DFT results

gas-phase reaction SeMe(vinyl) → SeMe + vinyl
functional: CCSD(T)//PBE0-D3(BJ)
remark: not checked against measurements
bond dissociation enthalpy at 298 K: 307.7 kJ/mol

gas-phase reaction ZrCp2H2 → ZrCp2H + H
functional: ωB97M(2)//PBE0-D3(BJ)
remark: not checked against measurements
bond dissociation enthalpy at 298 K: 289.6 kJ/mol

gas-phase reaction TaF4(OiPr) → TaF4 + OiPr
functional: CCSD(T)//PBE0-D3(BJ)
remark: not checked against measurements
bond dissociation enthalpy at 298 K: 467.4 kJ/mol

gas-phase reaction CF3Cl → CF3 + Cl
functional: r²SCAN-D4//PBE0-D3(BJ)
bond dissociation enthalpy at 298 K: 350.5 kJ/mol

the gas-phase reaction MgCp(NiPr2) → MgCp + NiPr2
functional: CCSD(T)//PBE0-D3(BJ)
remark: not checked against measurements
bond dissociation enthalpy at 298 K: 304.0 kJ/mol

gas-phase reaction Ta(NtBu)(NEt2)3 → Ta(NtBu)(NEt2)2 + NEt2
functional: r²SCAN-D4//PBE0-D3(BJ)
remark: not checked against measurements
bond dissociation enthalpy at 298 K: 350.8 kJ/mol

gas-phase reaction AlH3(OH2) → AlH3 + H2O
functional: r²SCAN-D4//PBE0-D3(BJ)
remark: this method missed its lab check
bond dissociation enthalpy at 298 K: 82.2 kJ/mol

gas-phase reaction ZrMeCl3 → ZrCl3 + Me
functional: r²SCAN-D4//PBE0-D3(BJ)
remark: not checked against measurements
bond dissociation enthalpy at 298 K: 279.6 kJ/mol

gas-phase reaction Cr(C2H4)(CO)5 → Cr(C2H4)(CO)4 + CO
functional: ωB97M-V//PBE0-D3(BJ)
remark: this method missed its lab check
bond dissociation enthalpy at 298 K: 129.6 kJ/mol
ΔG (298 K, 1 bar): 81 kJ/mol
ΔG (500 K, 1 bar): 47 kJ/mol
ΔG (700 K, 1 bar): 13 kJ/mol

gas-phase reaction Cu(hfac)2(PH3) → Cu(hfac)2 + PH3, hfac: hexafluoroacetylacetonato
functional: r²SCAN-D4//PBE0-D3(BJ)
remark: this method missed its lab check
bond dissociation enthalpy at 298 K: 27.0 kJ/mol

gas-phase reaction Fe(CO)4(py) → Fe(CO)4 + pyridine, py: pyridine
functional: PBE0-D3(BJ)
remark: this method missed its lab check; a ground state's spin is unsure
bond dissociation enthalpy at 298 K: 105.9 kJ/mol
molar reaction entropy Δ_rS_m at 298 K and 1 bar: 189 J/(mol K)

gas-phase reaction PMeCl2 → PCl2 + Me
functional: CCSD(T)//PBE0-D3(BJ)
bond dissociation enthalpy at 298 K: 291.7 kJ/mol